Calculated properties

HSE06 hybrid DFT run on CuBiSF2 (Cmcm), (100) face, 3.8 Å thick film finished: EA = 2.84 eV
r²SCAN+rVV10 run on HfNb2Cr2N5 (R3m), iron on the chromium site (Fe_Cr) (site 1 of 2), site fraction 1/8 (remark: doubtful: the cells may differ in a second way, such as a distortion that only some of them made, so their differences needn't come from the stated change) finished: mean density of states in a window of roughly ±0.4 eV centred on EF = 0.329 states/eV per atom, spin polarization ratio near the Fermi energy = -1.84 %, total spin moment per cell = 21.52 Bohr magnetons
HSE06 hybrid DFT run on Au3Ge2 (P-1), (010) face, 15.8 Å thick film finished: theoretical band-gap energy = 0.00 eV
DFT (PBEsol) run on Ti5WMn4 (P4/mmm), (110) surface, 8.4 Å film finished: magnetic moment = 0.30 μB/atom
DFT (PBEsol) run on Hf2ZrIrN (Cmcm), (110) face, 9.3 Å thick film finished: mean density of states in a window of roughly ±0.2 eV centred on EF = 0.750 states/eV per atom
AM05 run on FePt3Ni8 (P2/m), neutral iron antisite on the platinum site (Fe_Pt) (next to 2 Fe and 10 Ni), 24 atoms per supercell finished: mean density of states in a window of roughly ±0.4 eV centred on EF = 1.295 states/eV per atom, spin polarization ratio near the Fermi energy = -50.89 %, total spin moment per cell = 20.95 Bohr magnetons, max. atomic spin moment ms = 2.889 Bohr magnetons
DFT (PBEsol) run on Cs2K2CdP2 (R-3m) finished: ΘD (elastic) = 143.9 K
r2SCAN meta-GGA run on Sr14CaMg (P4/mmm), neutral Sr vacancy (site 5 of 5), 32-atom cell finished: mean radial shift ⟨Δr⟩ of the defect's first neighbours (negative if inward) = -0.063 Å, largest displacement of a host atom = 0.644 Å
DFT (PBEsol) run on TiCuSn4 (P4/mcc) finished: lattice parameter a = 6.807 Å, lattice parameter c = 5.314 Å, ρ = 7.906 g/cc, average nearest-neighbor distance ⟨dNN⟩ = 2.795 Å, smallest interatomic separation = 2.657 Å
r2SCAN meta-GGA run on CaCd2 (P63/mmc), (10-10) face, 10.3 Å thick film finished: work function φ = 3.17 eV
DFT (PBEsol) run on Ni7As2Te (I4/mmm) finished: mean density of states in a window of roughly ±0.2 eV centred on EF = 0.704 states/eV per atom
r2SCAN meta-GGA run on CaY2HfAs4 (P2/m), neutral arsenic vacancy (V_As) (next to 2 Ca, 1 Hf and 3 Y), 32 atoms per supercell finished: mean radial shift ⟨Δr⟩ of the defect's first neighbours (negative if inward) = 0.055 Å, largest displacement of a host atom = 0.215 Å